Computed values

- NaBrF2 (P63/mmc): PET-MAD-S 1.6 (machine-learned potential) (remark: without LO-TO splitting) highest-frequency Γ mode without LO–TO splitting 506 cm-1
- Ir6Zn3Al2Ga (Immm), +1.2% shear strain between [001] and [010]: r2SCAN (remark: without LO-TO splitting) highest-frequency Γ mode without LO–TO splitting 335 cm-1
- Au2AgZn (R-3m): MACE-MPA-0 (machine-learned potential) (remark: without LO-TO splitting) highest-frequency Γ mode without LO–TO splitting 173 cm-1
- BaHgSe2 (Amm2), under uniaxial strain of +1% in the [100] direction: PBEsol (remark: without LO-TO splitting) highest-frequency Γ mode without LO–TO splitting 231 cm-1
- alpha-ThSi2-type lanthanum digermanide (I41/amd), under uniaxial strain of +1% in the [001] direction: r2SCAN (remark: without LO-TO splitting) highest-frequency Γ mode without LO–TO splitting 201 cm-1
- Pb4MgS4Se (R-3m): MACE-MPA-0 (machine-learned potential) (remark: without LO-TO splitting) highest-frequency Γ mode without LO–TO splitting 274 cm-1
- Ag2ZnGeS2Se2 (Fmm2): PBEsol (remark: without LO-TO splitting) highest-frequency Γ mode without LO–TO splitting 338 cm-1
- RuAl2 (I4/mmm), under uniaxial strain of +2.25% in the [001] direction: PET-OMAD-S (machine-learned potential) (remark: without LO-TO splitting) highest-frequency Γ mode without LO–TO splitting 413 cm-1
- SrGaAlSe4 (P4/nbm): HSE06 (remark: without LO-TO splitting) highest-frequency Γ mode without LO–TO splitting 408 cm-1
- MgSeF (C2/m): vdW-DF-cx (remark: without LO-TO splitting) highest-frequency Γ mode without LO–TO splitting 417 cm-1
- CsRbBi2S4 (C2): PET-OMat-S (machine-learned potential) (remark: without LO-TO splitting) highest-frequency Γ mode without LO–TO splitting 298 cm-1
- digallium pentatelluride (Ga2Te5) (I4/m), +1.2% [001]/[110] shear strain: PBEsol (remark: without LO-TO splitting) highest-frequency Γ mode without LO–TO splitting 227 cm-1
- TiCrNiAl (F-43m), -2.4% uniaxial strain along [001]: MACE-MPA-0 (machine-learned potential) (remark: without LO-TO splitting) highest-frequency Γ mode without LO–TO splitting 318 cm-1
- BaSrAuP (F-43m): r2SCAN (remark: without LO-TO splitting) highest-frequency Γ mode without LO–TO splitting 146 cm-1
- BeZnS2 (Pmc21): SG4 (remark: without LO-TO splitting) highest-frequency Γ mode without LO–TO splitting 588 cm-1
- SrInN (P4/nmm): PBEsol (remark: without LO-TO splitting) highest-frequency Γ mode without LO–TO splitting 601 cm-1